Calculated properties

At the optB88-vdW level, Ti3W3Al2C4 [P3m1] shows a density of states within about 0.4 eV of the Fermi level of 0.464 states/eV per atom.

According to rMS-RPBEl, the (010) face of TiV2C [Cmcm] (t_film = 13.0 Å) has a work function of 3.7 eV.

At the PBEsol level, the (110) surface of RbUAuTe3 [Cmcm] (8.3 Å film) shows a work function of 4.0 eV.

According to rev-vdW-DF2, a sheet of InSiTe3 [P-31m] (2 layers) has an ionization energy of 5.3 eV.